Computed values

Calculations on a surface O atom (bonded to Hf, and to Hf of the adsorbate; accepting an H bond from O; 0.1 Å above the adsorbate-free surface's top heavy atom) beside the adsorbed product of the step O-Hf(OtBu)3* + H2O → O-Hf(OH)(OtBu)2* + tBuOH (earlier: Hf(OtBu)4 binds at O-H and loses OtBu as tBuOH) on hydroxylated monoclinic HfO2(-111), with 2.3 terminal OH and 2.3 bridging OH per nm² (coverage 0.76 per nm²) with HSE06 ΔSCF on r2SCAN+rVV10 geometries (remark: its lab check passed, but had no case like this; the product may have lower forms) yield an O 1s binding energy (referenced to the vacuum level of the adsorbate-free surface, calibrated to one measured line) of 535.01 eV and a ΔEB(O 1s) relative to the substrate line of -0.18 eV.
With PBEsol ΔSCF on r2SCAN+rVV10 geometries, we obtain for an O atom (bonded to H and C; donating an H bond to N) of intact adsorbed hexafluoroacetylacetone (enol) on bare GaN(10-10) (coverage 1.01 per nm²) (remark: its lab check passed, but had no case like this; at best metastable, as a reacted form is lower) an O 1s binding energy (referenced to the vacuum level of the adsorbate-free surface, calibrated to one measured line) of 536.57 eV.